{"compound": "monoclinic HfO₂", "system": "Ta_Hf–Zr_Hf complex, charge -1, spin 1, about C1 symmetry, nucleus: Hf with 7 O at 2.06 to 2.24 Å, 4.04 Å from the atom with the most spin", "method": "DD-PBE0 on HSE06 geometries", "integrated spin magnetization in the atom's Voronoi volume [electrons]": 0.010}
{"compound": "4H-SiC", "system": "Ga_Si–V_C complex, 4H polytype, charge 0, spin 1/2, on the hexagonal site of Si and the quasi-cubic site of C, about Cs symmetry, nucleus: Si with 4 C at 1.88 to 1.89 Å, 3.03 Å from the atom with the most spin, mean of 2 alike", "method": "PBEsol on HSE06 geometries", "integrated spin magnetization in the atom's Voronoi volume [electrons]": 0.019}
{"compound": "monoclinic ZrO₂", "system": "Cl_O–Fᵢ complex, charge -1, spin 1/2, on the O site with 3 Zr at a mean 2.09 Å, about C1 symmetry, nucleus: Zr with 6 O at 2.12 to 2.30 Å and 1 Cl at 2.48 Å, with the most spin", "method": "r2SCAN on HSE06 geometries", "integrated spin magnetization in the atom's Voronoi volume [electrons]": 0.384}